compound; space group; theory; result
CoPtNiAl3; Amm2; SevenNet-l3i5 (machine-learned potential); lowest zone-center optical phonon frequency (negative if imaginary) 51.68 cm⁻¹
tetragonal Pt3Te2; I4/mmm, no. 139; PBE+D3(BJ); lowest zone-center optical phonon frequency (negative if imaginary) 26.33 cm⁻¹
trigonal GaVC2; P3m1, no. 156; PBEsol; lowest zone-center optical phonon frequency (negative if imaginary) 68.54 cm⁻¹
monoclinic BiInSe3; C2/m, no. 12; LDA; lowest zone-center optical phonon frequency (negative if imaginary) 44.24 cm⁻¹
rhombohedral BaSrNF; R3m, no. 160; SevenNet-l3i5 (machine-learned potential); lowest zone-center optical phonon frequency (negative if imaginary) 74.08 cm⁻¹
orthorhombic Ta2MoSi6; C222, no. 21; PET-MAD-S 1.6 (machine-learned potential); lowest zone-center optical phonon frequency (negative if imaginary) 131.3 cm⁻¹
In5P3AsSb; R3m; PBE; lowest zone-center optical phonon frequency (negative if imaginary) 26.23 cm⁻¹
orthorhombic CoCu3; Cmcm, no. 63; MEAM (force field); lowest zone-center optical phonon frequency (negative if imaginary) 114.6 cm⁻¹
Ti3CN2; P-3m1; PBEsol; lowest zone-center optical phonon frequency (negative if imaginary) 181.7 cm⁻¹
orthorhombic Al3P2As; Imm2, no. 44; PBE; lowest zone-center optical phonon frequency (negative if imaginary) 110.9 cm⁻¹
monoclinic Sc3In2N5; C2/m, no. 12; PBE; lowest zone-center optical phonon frequency (negative if imaginary) 109.2 cm⁻¹
tetragonal TaRu2Al; P4/mmm, no. 123; PBEsol; lowest zone-center optical phonon frequency (negative if imaginary) 138.7 cm⁻¹
tetragonal YSc2InN4; I-4m2, no. 119; PET-OMAD-S (machine-learned potential); lowest zone-center optical phonon frequency (negative if imaginary) 131.6 cm⁻¹
orthorhombic Co2PtAl; Pmmm, no. 47; PBEsol; lowest zone-center optical phonon frequency (negative if imaginary) 142.8 cm⁻¹
monoclinic VW3Ge2Si6; C2/m, no. 12; PBEsol; lowest zone-center optical phonon frequency (negative if imaginary) 98.80 cm⁻¹
monoclinic W2MoSi4Ge2; C2, no. 5; PBE; lowest zone-center optical phonon frequency (negative if imaginary) 130.2 cm⁻¹
trigonal Sc2InAl3N6; P31m, no. 157; PBEsol; "lowest zone-center optical phonon frequency (negative if imaginary) 155.9 cm⁻¹; mean electronic dielectric constant ε∞ 5.850"
orthorhombic W2GeSi3; Imma, no. 74; MACE-MPA-0 (machine-learned potential); lowest zone-center optical phonon frequency (negative if imaginary) 124.8 cm⁻¹
RhCo; C2/m; MACE-MPA-0 (machine-learned potential); lowest zone-center optical phonon frequency (negative if imaginary) 109.9 cm⁻¹
tetragonal CoPtPdNi; P4mm, no. 99; PET-OMat-S (machine-learned potential); lowest zone-center optical phonon frequency (negative if imaginary) 92.42 cm⁻¹
GeSi2C2Sn; I-4m2; PBEsol; lowest zone-center optical phonon frequency (negative if imaginary) 117.7 cm⁻¹
Al5InP3As3; Cm; MACE-MPA-0 (machine-learned potential); lowest zone-center optical phonon frequency (negative if imaginary) 82.27 cm⁻¹
trigonal In2GaAlSb4; P3m1, no. 156; MACE-MPA-0 (machine-learned potential); lowest zone-center optical phonon frequency (negative if imaginary) 31.72 cm⁻¹
rhombohedral AuAg6; R-3, no. 148; PET-OMat-S (machine-learned potential); lowest zone-center optical phonon frequency (negative if imaginary) 72.45 cm⁻¹
rhombohedral AgCuAl2; R3m, no. 160; MACE-MPA-0 (machine-learned potential); lowest zone-center optical phonon frequency (negative if imaginary) 71.70 cm⁻¹
monoclinic Ni3Al4; C2/m, no. 12; EAM (force field); lowest zone-center optical phonon frequency (negative if imaginary) 118.8 cm⁻¹
monoclinic Ta5NbC6; C2/m, no. 12; SevenNet-0 (machine-learned potential); lowest zone-center optical phonon frequency (negative if imaginary) 67.60 cm⁻¹
orthorhombic Na3Ag2F5; Immm, no. 71; SevenNet-0 (machine-learned potential); lowest zone-center optical phonon frequency (negative if imaginary) 51.36 cm⁻¹
trigonal Ga2AlP2Sb; P3m1, no. 156; PBEsol; lowest zone-center optical phonon frequency (negative if imaginary) 49.79 cm⁻¹
hexagonal Nb3CN2; P-6m2, no. 187; MACE-MPA-0 (machine-learned potential); lowest zone-center optical phonon frequency (negative if imaginary) 123.1 cm⁻¹
monoclinic W2Se3Te; C2/m, no. 12; MACE-MPA-0+D3(BJ) (machine-learned potential); lowest zone-center optical phonon frequency (negative if imaginary) 19.11 cm⁻¹
monoclinic MoGeSi; C2/m, no. 12; MACE-MPA-0 (machine-learned potential); lowest zone-center optical phonon frequency (negative if imaginary) 155.2 cm⁻¹